Computed values

Crystal; Space group; Case; Theory; Result
Ir1 La1 Si3; I4mm, No. 107; -; PW91; density of states within about 0.2 eV of the Fermi level 0.327 states/eV per atom
C1 N2 Nb2 Zr1; P3m1, No. 156; -; DFT (PBE); density of states within about 0.2 eV of the Fermi level 0.436 states/eV per atom
Ca1 Cu5; P6/mmm, No. 191; cell parameters taken from CaPd₅; WC; density of states within about 0.2 eV of the Fermi level 0.422 states/eV per atom
NiAl2; Cmcm; -; DFT (PBEsol); "density of states within about 0.2 eV of the Fermi level 0.429 states/eV per atom; shear modulus (Hill average) 31.81 GPa; Young's modulus (Hill average) 88.29 GPa; Poisson's ratio (Hill average) 0.388; longitudinal speed of sound in a polycrystal 6.045 km/s; transverse speed of sound in a polycrystal 2.587 km/s"